Calculated properties

compound & symmetry & system & theory & remark & result \\
\hline
tetragonal Ti$_{8}$Ta & I4/mmm & - & DFT (PBEsol) & - & volume per atom 16.8 Å3/atom \\
monoclinic NiBi$_{2}$F$_{8}$ & C2/m & ultrathin sheet, 2 layers & r2SCAN+rVV10 & not the ground state & ionization potential (IP) 7.81 eV \\
rhombohedral Re$_{3}$SnS$_{4}$Te$_{4}$ & R3m & substitutional As on the Te site (As$_{\mathrm{Te}}$) (next to 2 Re and 1 Sn), 1 in 16 & DFT (r2SCAN) & - & density of states within about 0.4 eV of the Fermi energy 0.388 states/eV per atom \\
MgVO3 & Cmcm & Ga substituting for Mg, 1 in 6 & DFT (PBEsol) & doubtful: the moment doesn't fit the electron count, so bands are partly filled on this k-mesh & M$_{tot}$ per cell 6.479 Bohr magnetons; max. atomic spin moment m$_{s}$ 0.892 Bohr magnetons \\